DFT results

We ran a collision-limit estimate on PBE0-D3(BJ) with Lindemann falloff on the gas-phase reaction Al(C2H5)2Cl → Al(C2H5)2 + Cl (remark: not checked against measurements) and found that its log10 of an upper bound on the rate constant in s⁻¹ at 300 °C, in 100 Pa of N<sub>2</sub> is -28.7.